According to DFT (PBEsol), a neutral Rb-on-Cs antisite in CsRbSnBr6 in F-43m (36-atom cell) has a mean outward shift of the defect site's first shell of neighbours of -0.025 Å and a largest shift of a host atom of 0.027 Å.
At the DFT (PBEsol) level, a neutral vacant C site (site 3 of 4) in ZrTa₇C₈ in #139 (32-atom cell) shows a mean outward shift of the defect site's first shell of neighbours of 0.056 Å and a largest shift of a host atom of 0.060 Å.
At the DFT (PBEsol) level, a neutral Al vacancy in Al3GaP4 in P-43m (32-atom cell) shows a mean outward shift of the defect site's first shell of neighbours of -0.114 Å and a largest shift of a host atom of 0.115 Å.
At the DFT (PBEsol) level, a neutral W-on-Si antisite in TaWCSi in #2 (under +1.2% of biaxial strain in the (001) plane (on the ordered crystal's own axes), 24-atom cell) shows a mean outward shift of the defect site's first shell of neighbours of 0.054 Å and a largest shift of a host atom of 0.773 Å.
According to r2SCAN meta-GGA, a neutral vacant S site (next to 3 Cd and 3 Sn) in Cd₂SnS₃ in #164 (24-atom cell) has a mean outward shift of the defect site's first shell of neighbours of -0.050 Å and a largest shift of a host atom of 0.303 Å.
According to DFT (PBE), a neutral vacant N site (next to 3 In and 3 Y) in YSc₂InN₄ in #160 (32-atom cell) has a mean outward shift of the defect site's first shell of neighbours of 0.032 Å and a largest shift of a host atom of 0.057 Å.
According to PBE+D3(BJ), a neutral W-on-Mo antisite (site 2 of 3) in ordered W₀.₂₅Mo₀.₇₅S₁.₅Se₀.₅ in #156 (36-atom cell) has a mean outward shift of the defect site's first shell of neighbours of 0.003 Å and a largest shift of a host atom of 0.004 Å.
According to r2SCAN meta-GGA, a neutral Sc-on-In antisite (site 2 of 2) in YSc₅In₂N₈ in #160 (48-atom cell) has a mean outward shift of the defect site's first shell of neighbours of -0.046 Å and a largest shift of a host atom of 0.050 Å.
At the rev-vdW-DF2 level, a neutral vacant H site in boehmite (HAlO₂) in #36 (32-atom cell) shows a mean outward shift of the defect site's first shell of neighbours of 0.081 Å and a largest shift of a host atom of 0.159 Å.
According to r2SCAN meta-GGA, a neutral Si-on-Mo antisite in MoSi₃C₄ in #156 (32-atom cell) has a mean outward shift of the defect site's first shell of neighbours of -0.149 Å and a largest shift of a host atom of 0.178 Å.
According to DFT (PBE), a neutral vacant Hg site in A15 Ti₃Hg (32-atom cell) has a mean outward shift of the defect site's first shell of neighbours of -0.018 Å and a largest shift of a host atom of 0.019 Å.
According to PBE+D3(BJ), a neutral In-on-Te antisite in ordered In₀.₇₅Ga₀.₂₅Te₀.₂₅Se₀.₇₅ in #156 (32-atom cell) has a mean outward shift of the defect site's first shell of neighbours of -0.080 Å and a largest shift of a host atom of 0.089 Å.
At the DFT (PBE) level, a neutral S-on-Be antisite in BeZnS₂ in #156 (under -3% of biaxial strain in the (0001) plane, 36-atom cell) shows a mean outward shift of the defect site's first shell of neighbours of 0.281 Å and a largest shift of a host atom of 0.322 Å.
According to DFT (PBEsol), a neutral Al-on-In antisite in ordered InGa₀.₅Al₀.₅O₃ in #187 (40-atom cell) has a mean outward shift of the defect site's first shell of neighbours of -0.182 Å and a largest shift of a host atom of 0.187 Å.
At the PBE+D3(BJ) level, a neutral vacant Hf site in Hf₂ZrS₆ in #164 (36-atom cell) shows a mean outward shift of the defect site's first shell of neighbours of -0.018 Å and a largest shift of a host atom of 0.063 Å.
At the DFT (PBEsol) level, a neutral vacant Zn site in smithsonite (zinc carbonate) (40-atom cell) shows a mean outward shift of the defect site's first shell of neighbours of 0.134 Å and a largest shift of a host atom of 0.178 Å.
According to DFT (PBE), a neutral Hf vacancy (next to 4 C and 2 N) in Hf2CN in P4/mmm (32-atom cell) has a mean outward shift of the defect site's first shell of neighbours of 0.081 Å and a largest shift of a host atom of 0.100 Å.
According to DFT (PBE), a neutral Ni-on-Pd antisite in Fe₅CoPd₂Ni₂ in #10 (30-atom cell) has a mean outward shift of the defect site's first shell of neighbours of -0.047 Å and a largest shift of a host atom of 0.060 Å.
According to DFT (PBE), a neutral Zr-on-Os antisite (6-fold site) in C14 ZrOs₂ (36-atom cell) has a mean outward shift of the defect site's first shell of neighbours of 0.057 Å and a largest shift of a host atom of 0.083 Å.
At the DFT (PBE) level, a neutral Ru-on-Ni antisite in RuNiAl₃ in #107 (25-atom cell) shows a mean outward shift of the defect site's first shell of neighbours of 0.002 Å and a largest shift of a host atom of 0.058 Å.
According to r2SCAN meta-GGA, a neutral Ga-on-As antisite (site 2 of 6) in In3GaAl2As6 in P3m1 (36-atom cell) has a mean outward shift of the defect site's first shell of neighbours of 0.001 Å and a largest shift of a host atom of 0.166 Å.
At the DFT (PBEsol) level, a neutral vacant Ge site (6-fold site) in γ-germanium(IV) nitride (28-atom cell) shows a mean outward shift of the defect site's first shell of neighbours of 0.131 Å and a largest shift of a host atom of 0.162 Å.
At the rev-vdW-DF2 level, a neutral Sb-on-Bi antisite in GeBi2Sb2Te7 in P-3m1 (36-atom cell) shows a mean outward shift of the defect site's first shell of neighbours of -0.047 Å and a largest shift of a host atom of 0.063 Å.
At the DFT (PBEsol) level, a neutral Al vacancy (next to 1 N and 3 O) in Al3NO3 in R-3m (28-atom cell) shows a mean outward shift of the defect site's first shell of neighbours of 0.122 Å and a largest shift of a host atom of 0.128 Å.
According to DFT (PBEsol), a neutral vacant N site (site 1 of 4) in ordered AlTa₀.₅Nb₀.₅N₂O in #1 (30-atom cell) has a mean outward shift of the defect site's first shell of neighbours of -0.101 Å and a largest shift of a host atom of 0.202 Å.
According to PBE+D3(BJ), a neutral Te vacancy in In4TeSeS2 in P3m1 (under -1.5% of biaxial strain in the (0001) plane (on the ordered crystal's own axes), 32-atom cell) has a mean outward shift of the defect site's first shell of neighbours of -0.344 Å and a largest shift of a host atom of 0.361 Å.
At the DFT (PBEsol) level, a neutral Ti vacancy in tetragonal PbTiO3 in P4mm (30-atom cell) (remark: doubtful) shows a mean outward shift of the defect site's first shell of neighbours of 0.328 Å.
At the DFT (PBEsol) level, a neutral vacant Ge site (site 2 of 3) in ordered Ge₀.₇₅Si₀.₂₅O₂ in #3 (24-atom cell) shows a mean outward shift of the defect site's first shell of neighbours of 0.066 Å and a largest shift of a host atom of 0.178 Å.
According to DFT-LDA, a neutral vacant Ga site (site 1 of 3) in ordered Ga₀.₇₅Al₀.₂₅Sb in #160 (32-atom cell) has a mean outward shift of the defect site's first shell of neighbours of -0.303 Å and a largest shift of a host atom of 0.404 Å.
At the PBE+D3(BJ) level, a neutral Mo-on-Ta antisite (site 1 of 2) in Ta2WMoS8 in Pmm2 (24-atom cell) shows a mean outward shift of the defect site's first shell of neighbours of -0.029 Å and a largest shift of a host atom of 0.031 Å.
According to r2SCAN meta-GGA, a neutral In-on-Al antisite in InAlNSb in R3m (28-atom cell) has a mean outward shift of the defect site's first shell of neighbours of 0.149 Å and a largest shift of a host atom of 0.187 Å.
According to DFT (PBEsol), a neutral Ti vacancy (site 2 of 2) in BaSrTi2O6 in R3m (30-atom cell) has a mean outward shift of the defect site's first shell of neighbours of 0.203 Å and a largest shift of a host atom of 0.413 Å.